{"formula": "Ge7Si", "sg": "R3", "case": "As substituting for Si, 1 in 4", "xc": "GGA-PBE", "remark": "doubtful: it includes the strain energy of another functional's geometry", "ΔE_sub [eV]": -0.1}